Simulation summary

r2SCAN run on regular Hf-O bond near the interface of HfO2 on Si(001), 1.7 Å into the amorphous HfO2 from interface 1, the upper (001) face of Si against HfO2, total charge 0, reaction: among the atoms of Hf-O + H2, a step that breaks Si-O and H-H and forms Si-H, O-Hf and O-H (remark: one path at one site in one model; a more direct path may be much lower; an end point may not be fully relaxed; more than one step, with one saddle converged; not checked against measurements) finished: ΔETS vs. neutral site + H2(g) = 2.62 eV
HISS run on a regular Hf-O bond near the interface of amorphous HfO2 on amorphous In2O3, 1.5 Å into the amorphous HfO2 from interface 2, total charge 0, reaction: among the atoms of Hf-O + H2, a step that breaks In-O, In-O, In-O, In-O, In-O, O-Hf and H-H and forms In-O, In-O, In-O, In-O, In-O, In-O, In-O, O-H and O-H (remark: one path at one site in one model; a more direct path may be much lower; an end point may not be fully relaxed; may include a change elsewhere in the stack; more than one step, with one saddle converged; not checked against measurements) finished: ΔETS vs. neutral site + H2(g) = 2.04 eV
r²SCAN+rVV10 run on a regular Si-Si bond near the interface of SiO2 on relaxed Si0.25Ge0.75(001), 0.7 Å into the Si0.25Ge0.75 from interface 2, total charge 0, reaction: Si-Si + H2 → Si-H + H-Si (remark: one path at one site in one model; a route with other bond changes is lower; not checked against measurements) finished: ΔETS vs. neutral site + H2(g) = 2.87 eV
HSE06 run on oxygen vacancy near the a-SiO2/a-InGaZnO4 interface (model 2), 0.5 Å into the amorphous InGaZnO4 from interface 2, total charge 0, reaction: among the atoms of the O vacancy + H2, a step that breaks In-Si, Zn-O and H-H and forms In-O, In-O, In-O, In-H, Zn-O, Zn-O and Si-H (remark: one path at one site in one model; a more direct path may be much lower; not checked against measurements) finished: ΔETS vs. neutral site + H2(g) = 1.66 eV
r²SCAN+rVV10 run on a regular Si-O bond near the interface of SiO2 on Si(001), 0.7 Å into the amorphous SiO2 from interface 1, total charge 0, reaction: among the atoms of Si-O + H2, a step that breaks H-H and forms Si-H and O-H (remark: one path at one site in one model; a more direct path may be much lower; not checked against measurements) finished: ΔETS vs. neutral site + H2(g) = 2.45 eV
HSE06 run on regular Si-O bond near the interface of SiO2 on the polar faces of 4H-SiC, 0.1 Å into the amorphous SiO2 from interface 1, the Si face, (0001), of 4H-SiC against SiO2, total charge 0, reaction: Si-O + H2 → Si-H + H-O (remark: one path at one site in one model; not checked against measurements) finished: ΔETS vs. neutral site + H2(g) = 2.53 eV, energy change from the isolated neutral site and gaseous H2 to the final state = 1.75 eV
r²SCAN+rVV10 run on O-vacancy defect near the interface of an amorphous HfO2 film on amorphous InGa3Zn2O8, 0.7 Å into the amorphous InGa3Zn2O8 from interface 1, total charge 0, reaction: the O vacancy + H2 → 2 H on its cations (remark: one path at one site in one model; an end point may not be fully relaxed; more than one step, with one saddle converged; not checked against measurements) finished: ΔETS vs. neutral site + H2(g) = 1.59 eV
HISS run on regular B-N bond near the interface of h-BN on monolayer WSe2, 1.9 Å into the h-BN from interface 1, total charge 0, reaction: among the atoms of B-N + H2, a step that breaks H-H and forms B-H and N-H (remark: one path at one site in one model; a more direct path may be much lower; may include a change elsewhere in the stack; not checked against measurements) finished: ΔETS vs. neutral site + H2(g) = 3.29 eV
HSE06 run on regular Ga-O bond near the a-HfO2/a-InGaZnO4 interface, 1.4 Å into the amorphous InGaZnO4 from interface 1, total charge 0, reaction: among the atoms of Ga-O + H2, a step that breaks Ga-H, Ga-H and O-H and forms Ga-H, Ga-H and O-H (remark: one path at one site in one model; a more direct path may be much lower; not checked against measurements) finished: ΔETS vs. neutral site + H2(g) = 1.90 eV
r²SCAN+rVV10 run on a regular Al-O bond near the interface of amorphous Al2O3 on amorphous InGaZn4O7, 1.3 Å into the amorphous Al2O3 from interface 2, total charge 0, reaction: Al-O + H2 → Al-H + H-O (remark: one path at one site in one model; more than one step, with one saddle converged; not checked against measurements) finished: ΔETS vs. neutral site + H2(g) = 2.88 eV
RPBE run on O-vacancy defect near the interface of an amorphous HfO2 film on amorphous SiO2, 0.3 Å into the amorphous HfO2 from interface 1, total charge 0, reaction: the O vacancy + H2 → 2 H on its cations (remark: one path at one site in one model; the H2 is bound to the site; not checked against measurements) finished: ΔETS vs. neutral site + H2(g) = 1.20 eV, energy change from the isolated neutral site and gaseous H2 to the final state = -0.03 eV
HSE06 run on an O vacancy near the interface of amorphous Al2O3 on amorphous InGaZnO4, 6.4 Å into the amorphous InGaZnO4 from interface 1, total charge 0, reaction: the O vacancy + H2 → 2 H on its cations (remark: one path at one site in one model; an end point may not be fully relaxed; more than one step, with one saddle converged; not checked against measurements) finished: ΔETS vs. neutral site + H2(g) = 2.10 eV
HSE06 run on regular Al-O bond near the interface of amorphous Al2O3 on β-Ga2O3(-201), 1.7 Å into the amorphous Al2O3 from interface 1, total charge 0, reaction: among the atoms of Al-O + H2, a step that breaks Al-O and forms Al-H (remark: one path at one site in one model; a more direct path may be much lower; an end point may not be fully relaxed; not checked against measurements) finished: ΔETS vs. neutral site + H2(g) = 2.58 eV
RPBE run on regular Si-O bond near the interface of HfO2/SiO2 on Si(001), 1.7 Å into the amorphous SiO2 from interface 1, the upper (001) face of Si against SiO2, total charge 0, reaction: among the atoms of Si-O + H2, a step that breaks Hf-H and H-H and forms O-H and Si-H (remark: one path at one site in one model; a more direct path may be much lower; not checked against measurements) finished: ΔETS vs. neutral site + H2(g) = 2.89 eV
HISS run on an O vacancy near the interface of HfO2/SiO2 on Si0.75Ge0.25(001) strained to Si, 0.7 Å into the amorphous SiO2 from interface 1, the upper (001) face of Si0.75Ge0.25 against SiO2, total charge 0, reaction: Si-Si + H2 → Si-H + H-Si (remark: one path at one site in one model; not checked against measurements) finished: ΔETS vs. neutral site + H2(g) = 1.77 eV, energy change from the isolated neutral site and gaseous H2 to the final state = -0.90 eV
HISS run on an O vacancy near the interface of amorphous HfO2 on amorphous InGaZn4O7, 0.6 Å into the amorphous InGaZn4O7 from interface 1, total charge 0, reaction: the O vacancy + H2 → 2 H on its cations (remark: one path at one site in one model; the H2 is bound to the site; not checked against measurements) finished: ΔETS vs. neutral site + H2(g) = 1.29 eV